Q: What does ωB97M-V/C-PCM//B3LYP-D4 give for Si-C bond scission in Si(OH)₃-CH₃ (low-k SiCOH cluster model) by aqueous F⁻ in the presence of NH₄⁺ (3 more waters included explicitly, 1 mol dm⁻³ etchant with its components already associated, proceeds associatively) (remark: this method missed its lab check)?
A: The effective activation Gibbs energy at 25 °C (maximum rise above the lowest preceding minimum, reactants included) is 162.1 kJ/mol and the common logarithm of the transition-state theory (TST) rate per bond per second with 1 molar pre-associated etchant at 25 °C is -15.6.

Q: What does r2SCAN + Boltzmann transport with a constant mean free path give for B2 RhHf (at the r2SCAN equilibrium geometry) (remark: not checked against measurements; the lattice has imaginary phonons at 295 K in one or more functionals)?
A: The three-axis average of the transverse orbital MR at a field-mean free path product of 100 T nm is 0.72 %, the three-axis average of the transverse orbital MR at a field-mean free path product of 1000 T nm is 21 %, the longitudinal orbital magnetoresistance Δρ/ρ at Bℓ = 100 T nm, averaged over three axes is 0.39 % and the longitudinal orbital magnetoresistance Δρ/ρ at Bℓ = 1000 T nm, averaged over three axes is 10 %.